{"formula": "rhombohedral GaInPAs", "sg": "R3m", "case": "+1.5% biaxial strain in (0001), no Poisson relaxation", "xc": "DFT (LDA)", "total energy per atom referenced to zero strain [meV/atom]": 5.041, "direction-averaged in-plane stress σ_ip (positive for tension) [GPa]": 2.307}
{"formula": "Mo3S4Te2", "case": "two-dimensional crystal, +0.8% uniaxial strain along the shortest lattice vector", "xc": "DFT-PBEsol", "total energy per atom referenced to zero strain [meV/atom]": 0.605, "2D uniaxial stress σ (positive in tension) [N/m]": 0.912}